{"formula": "Ti8Si5C", "sg": "I-4", "xc": "r²SCAN+D3(BJ)", "ΔE_f [eV/atom]": -0.67}
{"formula": "Pt5Ti", "sg": "Cmmm", "xc": "DFT (PBEsol)", "ΔE_f [eV/atom]": -0.63}
{"formula": "NbS2", "sg": "P63/mmc", "xc": "optB86b-vdW", "remark": "doubtful: it includes the strain energy of another functional's geometry", "ΔE_f [eV/atom]": -1.23, "experimental value": "NbS2 (phase not stated): formation enthalpy = -356 kJ/mol (298.15 K)"}
{"formula": "RuHfI4Br2", "sg": "C2/m", "xc": "r²SCAN+D3(BJ)", "ΔE_f [eV/atom]": -1.09}